* dissociation of InI⁻ into In and I⁻ in the gas phase: ωB97M-V//ωB97X-D3(BJ) (remark: not checked against measurements) dissociation energy at 0 K 0.87 eV
* gas-phase reaction Mo(NEtMe)4 → Mo(NHMe)(NEtMe)3 + C2H4: transition-state theory on ωB97M(2)//PBE0-D3(BJ) (remark: not checked against measurements) log10 of the high-pressure rate constant in s⁻¹ (200 °C) -17.5, log10 of the high-pressure rate constant in s⁻¹ (300 °C) -12.0, log10 of the high-pressure rate constant in s⁻¹ (400 °C) -8.1
* dissociation of adsorbed SiH₂ into adsorbed SiH and H on Ru(0001): rev-vdW-DF2 (remark: this method missed its lab check) activation barrier from the adsorbed reactant 0.01 eV
* gas-phase ion-pair formation e⁻ + Ta(NEt2)2 → Ta(NEt2)⁻ + NEt2⁺ (rearranged) + e⁻: ωB97M-V//ωB97X-D3(BJ) (remark: not checked against measurements) thermochemical threshold energy at 0 K 8.84 eV
* In on Sn's site beside a vacancy of S in free-standing monolayer 1T-SnS2: r²SCAN+rVV10 + spin-orbit coupling (remark: such values missed their lab check) transition level above valence band (+1/0) 1.39 eV, transition level below conduction band (+1/0) 0.57 eV, transition level relative to the vacuum level (+1/0) -5.72 eV, transition level above valence band (0/-1) 1.80 eV, transition level below conduction band (0/-1) 0.16 eV, transition level relative to the vacuum level (0/-1) -5.31 eV
* α-aluminium oxide in R3̄c, Cu in an interstitial position, charge +3, spin 1, about S6 symmetry, nucleus: Cu with 6 O at 1.92 Å, part of the defect and with the most spin: DD-PBE0 on HSE06 geometries (remark: transition-metal guests' couplings missed their lab check; much of the isotropic part may be the PAW potential's error; the orbital term is left out, and may be large) isotropic ⁶³Cu hyperfine coupling a -322 MHz
* the reaction Ti(N(CH3)2)3Cp(g) + 1/2 [Al(N(CH3)2)3]2(g) + 15/2 H2(g) → TiAl(s) + 3 HN(CH3)2(g) + 3 CH3NCH2(g) + 5 CH4(g): RPBE//rev-vdW-DF2 (remark: this method missed its lab check, putting depositions too far uphill) electronic reaction energy -2.13 eV, reaction free energy with each gas at 1 bar (200 °C) -3.77 eV, reaction free energy with each gas at 1 bar (300 °C) -4.28 eV, reaction free energy with each gas at 1 bar (400 °C) -4.76 eV
* the reaction Zn(C2H5)2* → Zn(C2H5)* + C2H5* on Mo(110) precovered with 10.7 F per nm², 1.12 nm² cell: r²SCAN+rVV10//rev-vdW-DF2 (remark: the same calculation in rev-vdW-DF2 missed its lab check on clean surfaces' barriers; the layer has a lower arrangement that the search missed; the layer rearranges into a higher form than its reference, and a lower one may exist; no saddle, as the path falls straight to the products) energy of the proposed path's top relative to the gas-phase reactant -1.64 eV
* Cu_2 on Cl-terminated Si(100)-(2×1), one Cl per dimer atom: r²SCAN+rVV10 (remark: this method missed its lab check; reactions weren't searched for, so a lower one may exist) energy of a form that breaks surface bonds, relative to the lowest intact form -1.17 eV
* diamond-cubic Ge in Fd-3m, O on Ge's site, charge -2, O relaxed off the site, like an interstitial beside a vacancy, no free-carrier scattering, 1e20 defects/cm³: r²SCAN + T-matrix and Boltzmann transport (remark: this method missed its lab check on dopants that give free carriers; rough, as its electronic state depends on the k-points; rough, as an atom is too loosely held to be harmonic; sensitive to a small gap between the defect's levels) reduction of the lattice thermal conductivity at 300 K 62 %, added thermal resistivity at 300 K 27 m K/kW
* MoP in P-6m2, free-standing 0.8 nm thick (0001) film, 5 atomic layers, both faces Mo-terminated, with 5.5 F atoms/nm² adsorbed in an ordered layer on the top face: DFT (r2SCAN) relaxed interlayer spacing (layers 1 and 2 from the top) 1.438 Å, relaxed interlayer spacing (layers 2 and 3 from the top) 1.645 Å, relaxed interlayer spacing (layers 3 and 4 from the top) 1.669 Å
* a-InGaO (In:Ga = 1:1), Ga atom (bonded to 5 O; to 4 O without the defect; 3.61 Å from the defect) at interstitial H (charge -1; as H on metal; nearest metals In at 1.7 Å, In at 2.0 Å, Ga at 3.2 Å, Ga at 3.5 Å and In at 3.5 Å): HSE06 on r²SCAN geometries (remark: such values missed their lab check; a learned potential made the glass; usually not the lowest form at this charge; includes a lasting rearrangement of the glass) quadrupole coupling C_Q of ⁷¹Ga -18.1 MHz